Computed values

compound & theory & remark & result \\
\hline
YNiBi(110) on a ZnGeP2(110) substrate & r2SCAN+rVV10 & - & separation work 1.69 J/m^2; d_min (film–substrate) 2.20 angstrom; interface dipole (ID) -1.28 eV \\
Hf5Si3/Si(100), with Ir segregation & r²SCAN & - & specific interfacial energy 0.59 J/m^2 \\
F-43m ScPtSb(110) on P21/c As2Se3(010) & r2SCAN+rVV10 & - & separation work 0.97 J/m^2; d_min (film–substrate) 2.57 angstrom; interface dipole (ID) -0.42 eV \\
CdSnP2(110)/AlAs(110) heterointerface & r2SCAN+rVV10 with HSE06 band edges & not checked against measurements & valence band offset of CdSnP2 with respect to AlAs 0.24 eV; conduction band offset of CdSnP2 with respect to AlAs -0.54 eV \\
NbO2(100) on a GeS(100) substrate & r2SCAN+rVV10 & - & separation work 0.35 J/m^2; d_min (film–substrate) 2.50 angstrom; interface dipole (ID) -0.08 eV \\
PbSnO3–K0.5Na0.5TaO3 heterointerface, strained to PbSn0.25Ti0.75O3 (001) & a dielectric-dependent hybrid + SOC & this method failed a lab check: barrier for electrons & conduction band offset of K0.5Na0.5TaO3 with respect to PbSnO3 0.092 eV \\
AlInP2(100) [zincblende (110)]/CaZn2P2(10-11) heterointerface & r2SCAN+rVV10 with HSE06 band edges & - & valence band offset of AlInP2 with respect to CaZn2P2 -0.70 eV; conduction band offset of AlInP2 with respect to CaZn2P2 -0.01 eV \\
PdS(001) on a PbSe(100) substrate & r2SCAN+rVV10 & - & separation work 0.95 J/m^2; d_min (film–substrate) 2.44 angstrom; interface dipole (ID) 0.22 eV \\
Ag(111) on Li2SiO3(100) (lithium metasilicate structure) & r2SCAN+rVV10 with HSE06 band edges & - & n-type Schottky barrier height 3.66 eV \\
HfS2/ZrNCl bilayer & HSE06 with r2SCAN's spin-orbit shift & - & computed Eg(ZrNCl) 2.881 eV; computed Eg(HfS2) 2.007 eV \\
MgS0.375Se0.5625Te0.0625–Zn0.375Cd0.625Se0.9375Te0.0625 heterointerface, strained to InP (110) & HSE06 + SOC & - & conduction band offset of Zn0.375Cd0.625Se0.9375Te0.0625 with respect to MgS0.375Se0.5625Te0.0625 -0.928 eV; valence band offset of MgS0.375Se0.5625Te0.0625 with respect to Zn0.375Cd0.625Se0.9375Te0.0625 -0.734 eV; computed Eg(MgS0.375Se0.5625Te0.0625) 3.208 eV; computed Eg(Zn0.375Cd0.625Se0.9375Te0.0625) 1.546 eV \\
CaF2(110)–Sb(0001) interface & r2SCAN+rVV10 & this method failed a lab check: a work of adhesion's change between two substrates & ideal work of separation (W_sep) 0.27 J/m^2; interfacial work of adhesion (bounded above by 2γ of the metal) 0.27 J/m^2; Young contact angle θY 97 degrees \\
SrHfO3–CaZrO3 heterointerface, strained to LaAl0.25Sc0.75O3 (001) & a dielectric-dependent hybrid + SOC & this method failed a lab check: barrier for electrons & conduction band offset of CaZrO3 with respect to SrHfO3 -0.112 eV \\
baddeleyite-type ZrO2(001)–Al(001) interface & r2SCAN+rVV10 & this method failed its lab check & ideal work of separation (W_sep) 1.31 J/m^2; interfacial work of adhesion (bounded above by 2γ of the metal) 1.31 J/m^2; Young contact angle θY 85 degrees \\
rhombohedral Ga2O3(0001) on a Ni(111) substrate & r2SCAN+rVV10 & this method missed its lab check & out-of-plane static dielectric constant of the film material (bulk value) 17.9; clamped-ion bulk permittivity of the film material in the film thickness direction 3.95 \\
Fm-3m PbS(100) on Fd-3m ZnGa2O4(100) & r2SCAN+rVV10 with HSE06 band edges & - & valence band offset of PbS with respect to ZnGa2O4 3.33 eV \\
As2Te3(100)/LaAsTe(100) heterointerface & r2SCAN+rVV10 with HSE06 band edges & - & valence band offset of As2Te3 with respect to LaAsTe -0.22 eV; conduction band offset of As2Te3 with respect to LaAsTe -0.01 eV \\
BaZnOS(010) on an InN(11-20) substrate & r2SCAN+rVV10 & - & separation work 0.84 J/m^2; d_min (film–substrate) 2.65 angstrom; interface dipole (ID) -0.29 eV \\
crystalline V3MoC4 on amorphous ZrO2 with 2 O/nm² between them & r2SCAN with HSE06 band edges & a learned potential made the glass; doubtful & p-type Schottky barrier height 3.981 eV \\
I4/mmm TaNi2(001) on Fm-3m PbSe(100) & r2SCAN+rVV10 & this method failed a lab check: work of separation & separation work 1.99 J/m^2 \\
Lu3Si5/Si(100), with Sr segregation & r²SCAN & - & specific interfacial energy 0.69 J/m^2 \\
cubic C(100) on a ZrOS(100) substrate & r2SCAN+rVV10 & - & d_min (film–substrate) 1.41 angstrom \\
Pd(001) on TiO2(101) (anatase structure) & r2SCAN+rVV10 & this method failed a lab check: a work of adhesion's change between two substrates & ideal work of separation (W_sep) 1.05 J/m^2; interfacial work of adhesion (bounded above by 2γ of the metal) 1.05 J/m^2; Young contact angle θY 120 degrees \\
Hg0.375Cd0.125Mg0.5S–GaP0.75Sb0.25 heterointerface, strained to MgS0.875Se0.125 (110) & HSE06 + SOC & - & valence band offset of Hg0.375Cd0.125Mg0.5S with respect to GaP0.75Sb0.25 -1.471 eV; computed Eg(Hg0.375Cd0.125Mg0.5S) 2.211 eV; computed Eg(GaP0.75Sb0.25) 1.440 eV \\
Fm-3m Au(110) on P4mm PbTiO3(100) & r2SCAN+rVV10 & - & d_min (film–substrate) 2.32 angstrom; interface dipole (ID) 1.53 eV \\
BeO(10-10) on an AlInN2(110) [wurtzite (10-10)] substrate & r2SCAN+rVV10 & - & separation work 1.01 J/m^2; d_min (film–substrate) 1.74 angstrom; interface dipole (ID) -0.32 eV \\
a-SiO2 with a PdTi metal gate & r²SCAN & a learned potential made the glass & WF_eff 4.214 eV; work function of the separated electrode 3.857 eV \\
GaN–Al0.375Ga0.625N heterointerface, strained to Al0.375Ga0.625N (0001) & HSE06 + SOC & - & conduction band offset of Al0.375Ga0.625N with respect to GaN 0.426 eV; computed Eg(GaN) 3.276 eV; computed Eg(Al0.375Ga0.625N) 4.030 eV \\
P-4m2 InGaAs2(100) [zincblende (110)] on P-4m2 AlInAs2(112) [zincblende (110)], fit 4 & HSE06 & not checked against measurements & valence band offset of InGaAs2 with respect to AlInAs2 0.26 eV; conduction band offset of InGaAs2 with respect to AlInAs2 -0.57 eV \\
a-SiO2/largely crystalline HfO2 with a layer of (P,Ga)Ox, P:Ga = 75:25 & r2SCAN with HSE06's opening & a learned potential made the glass & computed band gap of the slab 4.871 eV \\
P4/nmm BaHCl(001) on F-43m GaAs(110) & r2SCAN+rVV10 & - & separation work 0.20 J/m^2; d_min (film–substrate) 3.34 angstrom; interface dipole (ID) 0.00 eV \\
Co(0001)/monolayer WS2 & r2SCAN+rVV10 with HSE06 band edges & this method failed a lab check: a barrier's change between two contacts, against spectra & n-type Schottky barrier height 0.737 eV; p-type Schottky barrier height 1.33 eV \\